Compound	Case	Method	Remark	Quadrupole coupling C_Q of ¹⁷O [MHz]
InGaZnO4 (amorphous, low density, 4.75 g/cm³)	O atom (bonded to 1 In and 3 Zn; 3.38 Å from the defect) at interstitial H (charge +1; as a hydroxyl; nearest metals In at 2.6 Å, In at 2.7 Å, Zn at 3.0 Å, Zn at 3.6 Å and Zn at 3.8 Å)	LAK on r²SCAN geometries	such values missed their lab check; a learned potential made the glass	-3.14